compound & case & method & remark & shortest Cl–Ru_surf bond distance [Å] & maximum Cl–Ru bond distance to the substrate [Å] & Δz above the uppermost heavy atom of the adsorbate-free surface [Å] \\
\hline
0.25 ML O(hcp)/Ru(0001)-(2×2) & Cl atom (bonded to 3 Ru of the surface) of the adsorbed product of the step HfCl4 → HfCl3* + Cl*, coverage 0.99 per nm² & r2SCAN+rVV10 & the product may have lower forms & 2.46 & 2.51 & 0.8 \\